- Mo(110)/a-Al2O3/Mo(110) stack with 6.2 × 10¹⁴ cm⁻² of additional O, int. 2: DFT-r2SCAN (remark: one small model of the interface; the same calculation in HSE06 failed its lab check) electron Schottky barrier height at the metal/oxide interface 1.40 eV
- stack of monoclinic HfO2(010) between TiN(001) electrodes with 7.5 more O per nm², int. 1: DFT-PBEsol (remark: one small model of the interface; the same calculation in HSE06 failed its lab check) electron Schottky barrier height at the metal/oxide interface 1.67 eV